First-principles data

Formula	Symmetry	Case	Functional	Remark	Result	experimental value
Co₂PtPdNi₄	Pmm2	-	rMS-RPBEl	doubtful: it includes the strain energy of another functional's geometry	heat of formation -0.04 eV atom⁻¹	-
Mg4ZnS5	R3m	-1.5% uniaxial strain along [11-20]	hybrid DFT (HSE06)	-	calculated bandgap 3.87 eV	-
ScGa2YN4	Pmm2	-	r2SCAN+rVV10	-	lowest photon energy hν with α ≥ 10 μm⁻¹ 3.406 eV; reflectivity at 589 nm 21.06 %; real part of the complex refractive index at 589 nm 2.696; optical constant k at λ = 589 nm 0.000; real part of the complex refractive index at 193 nm 2.057; optical constant k at λ = 193 nm 1.649	-
Pb₂GeTe₃	Immm	-	DFT-PBEsol	-	average electron effective mass 0.11 m0	-
Co₂Sn₃Pb	Fmm2	fixed Rh₂Sn₃Pb cell	DFT-PBEsol	-	calculated bandgap 0.00 eV	-
Cs3PO2S2	Imm2	-	DFT (r2SCAN)	-	volume per atom 30.4 A^3/atom	-
NaCl-type gallium(II) telluride	-	uniaxially strained by -0.5% along [110]	DFT (r2SCAN)	-	density of states N(E) averaged over approximately E_F ± 0.2 eV 0.393 states/eV per atom; mean magnitude of the group velocity on the Fermi surface 11.46 10⁵ m/s; strain energy per atom 0.086 meV atom⁻¹; σ (uniaxial, tension positive) -0.295 GPa	-
calcite-type ferric borate	-	uniaxially strained by +2% along [0001]	DFT-PBEsol	-	harmonic mean of the directional hole effective masses 0.848 m0; maximum local spin moment 3.818 Bohr magnetons; strain energy per atom 1.907 meV atom⁻¹; σ (uniaxial, tension positive) 3.638 GPa	unstrained FeBO3 (R-3c): ordered moment = 4.7 μB (for Fe, 77 K)
SnCl₃Br	Pmn2₁	under 2 GPa pressure	DFT (LDA)	-	calculated direct band gap 2.643 eV	-
CuCd₂GaS₄	I4̄2m	uniaxially strained by -1.5% along [001]	DFT-PBEsol	-	volume per atom 21.4 A^3/atom	-
Mn₄Ni	I4/m	-	SevenNet-l3i5 (machine-learned potential)	-	heat of formation -0.05 eV atom⁻¹	-
Ca₂ScBiO₆	R3̄	-	RPA@r2SCAN	-	heat of formation -2.66 eV atom⁻¹	-
AlGaS₂Te	P4₃	-	DFT (LDA)	doubtful: it includes the strain energy of another functional's geometry	total-energy difference E − E(ordered Pmm2) 0.163 meV atom⁻¹	-
V₆MoFe	Pm3̄	-	MACE-MPA-0 (machine-learned potential)	-	heat of formation -0.04 eV atom⁻¹	-
SrCaPt₂Al₆	Amm2	-	PET-OMat-S (machine-learned potential)	-	volume per atom 20.5 A^3/atom	-
Mg₅RhAg	P4/mmm	-	DFT-PBEsol	-	heat of formation -0.19 eV atom⁻¹	-